{"compound": "an O vacancy with added 2 F near the interface of Si4O5N2 on Si(001)", "system": "0.6 Å into the Si from interface 2", "method": "HSE", "remark": "one site in one model; a nearby site is lower; a lower state of another sort isn't counted; not checked against measurements", "binding energy (positive if bound) relative to 2 separate atoms of interstitial F 5.3 Å into the Si (Fermi level at the VBM of Si) [eV]": 2.09, "binding energy (positive if bound) relative to 2 separate atoms of interstitial F 5.3 Å into the Si (Fermi level at mid-gap of Si) [eV]": 3.21, "binding energy (positive if bound) relative to 2 separate atoms of interstitial F 5.3 Å into the Si (Fermi level at the CBM of Si) [eV]": 3.50}